- Hf-substituted GaN (P63mc, Ga-site dopant fraction 2.78%, dopant concentration 1.2×10²¹ cm⁻³), neutral dopants arranged periodically, fixed undoped r2SCAN cell, without spin-orbit interaction: LAK on r²SCAN geometries (remark: not checked against measurements) band velocity at the Fermi surface normalized to the undoped band's (corrected for the dopant array's band folding) 0.99, spectral weight retained by the unfolded band at EF 97 %, site-projected band weight on Hf (Fermi surface) 1.5 %, contribution of the replaced host atom to the band at the Fermi surface before doping 1.0 %